crystalline InGaZnO$_4$ (R3m) containing 7.7×10²⁰ cm⁻³ of substitutional W on 6.25% of the Zn positions, Ga–Zn layer-segregated crystal, periodically repeated neutral dopant, fixed undoped r2SCAN cell, 3m-symmetric site, no spin–orbit coupling by TASK on r2SCAN geometries (remark: not checked against measurements) → energy shift of the top of the valence band on doping, with the cores of the host atoms lined up -0.086 eV, valence-band-edge spectral weight after doping 77 %, W contribution to the valence band maximum 0.2 %, VBM exchange splitting ΔE$_{ex}$ (minority − majority) 0.003 eV, ΔE$_C$ on doping (host-core aligned) -0.101 eV, spectral weight retained by the conduction band edge 99 %
cubic Y2O3 in Ia-3, vacancy of Y next to interstitial H, charge -2, C1 symmetry, local vibrational mode: the highest of 3 found about its light atoms, mainly a stretch of O-H by HSE06 at r2SCAN's lattice → harmonic vibrational wavenumber 3670 1/cm
8-formula-unit perovskite SrHfO$_3$ cell containing 2 Gd in place of Sr and 1 vacant Sr site, lowest-energy ordering sampled, stress-free Pm structure, pseudocubic axes labeled so that a ≤ b ≤ c by DFT (PBEsol) (remark: the same calculation in r2SCAN+rVV10 missed its lab check) → a-axis soft-mode frequency 83 1/cm, frequency of the b-polarised soft phonon 128 1/cm, soft-mode frequency ω$_s$ in the c direction 259 1/cm, relative weight of the soft mode in the phonon part of the permittivity (E ∥ a) 0.20, b-axis soft-mode contribution normalized to the b-axis ionic dielectric constant 0.12, relative contribution of the soft mode to the lattice dielectric constant along c 0.23
the reaction Ti(N(CH3)2)3Cp(g) + SiH4(g) → TiSi(s) + 3 CH3NCH2(g) + 5/2 C2H4(g) + H2(g) by rev-vdW-DF2 (remark: this method missed its lab check, putting depositions too far uphill) → ZPE-uncorrected reaction energy (electronic energies only) 4.09 eV, ΔG at 200 °C with each gas at 1 bar 0.47 eV, ΔG at 300 °C with each gas at 1 bar -0.23 eV, ΔG at 400 °C with each gas at 1 bar -0.92 eV